Computed values

| Crystal | Case | Method | Remark | Result |
|---|---|---|---|---|
| clean Cu(111) surface | reaction Et2S → C4H9S* + H* (by C-H scission; Et2S = diethyl sulfide), supercell area of 0.88 nm² | rev-vdW-DF2//r2SCAN+rVV10 | not checked against measurements | reaction energy (from the separated reactants to the adsorbed products, with the surface annealed) -0.23 eV |
| the reaction SiCH2CHCH2* → CH2CHCH2* + Si* on Co/Si-terminated CoSi(100) | - | RPBE//rev-vdW-DF2 | not checked against measurements | reaction energy (each species adsorbed separately) 0.05 eV |